At the r2SCAN meta-GGA level, an O atom (bonded to 1 In, 1 Ga and 1 Zn; 3.12 Å from the defect) at interstitial H (charge -1; as H on metal; nearest metals In at 1.9 Å, In at 2.3 Å, Ga at 3.2 Å, In at 3.2 Å and In at 3.3 Å) in a-InGaZnO₄ at a low density of 5.53 g/cm³ (remark: not checked against measurements; a learned potential made the glass; usually not the lowest form at this charge; without the cell's charged background, about 0.2 eV higher per unit of positive charge; with the core hole its sign may differ) shows an O 1s XPS binding energy shift (initial-state approximation) referenced to the mean of all O sites in the defect-free film of -0.21 eV and an O 1s binding energy shift in the initial-state approximation, relative to the same atom without the defect of -0.10 eV.